Calculated properties

| Crystal | Symmetry | Method | Result |
|---|---|---|---|
| Pd7Ge2Bi | No. 139 | r²SCAN | nearest neighbours (Pd–Ge) 2.48 Å; nearest neighbours (Pd–Bi) 2.86 Å |
| Pd14SnTe | No. 123 | r²SCAN | volume 16 Å³ per atom |
| C14H8Cl4K2O5 | No. 15 | r2SCAN+rVV10 | electron mass within layers 3.0 m_e; electron density of states mass 3.6 m_e; effective density of conduction states at 300 K 1.7e+20 per cm³; distance to the next conduction band 0.00 eV; hole mass 14 m_e; hole mass within layers 10 m_e |
| CdNiGa4O8 | No. 160 | r2SCAN+U | mean spins with what they induce (Ni) 2 μB |
| SrRh2SiP | No. 107 | r²SCAN | colour CIELAB (L*) 74; colour CIELAB (a*) 0.00; colour CIELAB (b*) 3; colour CIELAB (C*) 3 |
| HfNb2Sb | No. 63 | r²SCAN | quadrupole coupling size (Sb) 28.4 MHz; highest NQR line (Sb) 7.66 MHz |
| BaCuBiSb | No. 129 | r2SCAN+rVV10 | states at the Fermi level 0.50 per eV per atom |
| Sr5Fe4MoO15 | No. 12 | r2SCAN+U | nearest neighbours (Fe–O) 1.90 Å; nearest neighbours (Mo–O) 1.90 Å; nearest neighbours (Sr–O) 2.69 Å |
| LaRhIrSnP | No. 129 | r²SCAN | mean Bader charge (La) 1.63 e; mean Bader charge (Rh) -0.53 e; mean Bader charge (Ir) -1.01 e; mean Bader charge (Sn) 0.36 e; mean Bader charge (P) -0.45 e |
| V4ZnC2As | No. 187 | r²SCAN | states at the Fermi level per eV per atom of its element (V 3d) 0.90; states at the Fermi level per eV per atom of its element (Zn 3d) 0.018; states at the Fermi level per eV per atom of its element (C 2p) 0.041; states at the Fermi level per eV per atom of its element (As 4s) 0.011; states at the Fermi level per eV per atom of its element (As 4p) 0.089 |
| ScMo2O7F | P2/c | r2SCAN shifted to the HSE06 gap | refractive index at 589 nm (at 4° from a) 2.18; refractive index at 589 nm (along b) 2.21; refractive index at 589 nm (nearly perpendicular to the ab plane) 2.23 |
| LaPt2Ag2 | No. 139 | r²SCAN | plasma frequency 4.25 eV; rms Fermi velocity 5.62 ×10⁵ m/s; resistivity times mean free path 18.0 ×10⁻¹⁶ Ω m²; lowest plasma frequency 4.01 eV; highest plasma frequency 4.69 eV; resistivity times mean free path along best axis 12.7 ×10⁻¹⁶ Ω m² |
| Ag2FeScO4 | No. 164 | r2SCAN+U | field gradient Vzz (Ag) -18.7 ×10²¹ V/m²; field gradient's asymmetry (Ag) 0.00; field gradient Vzz (Fe) 4.78 ×10²¹ V/m²; field gradient's asymmetry (Fe) 0.00; field gradient Vzz (Sc) 2.83 ×10²¹ V/m²; field gradient's asymmetry (Sc) 0.00 |
| WMo3Se2S6 | No. 187 | r2SCAN+rVV10 | mean electron effective mass 0.67 electron masses |
| Cu3Te2S | No. 63 | r²SCAN | field gradient Vzz (Te) 53.7 ×10²¹ V/m²; field gradient's asymmetry (Te) 0.18; field gradient Vzz (S) -1.39 ×10²¹ V/m²; field gradient's asymmetry (S) 0.67; quadrupole coupling size (S) 2.33 MHz; highest NQR line (S) 1.25 MHz |
| TiNi6Al6 | Immm | r²SCAN | states at the Fermi level 0.51 per eV per atom |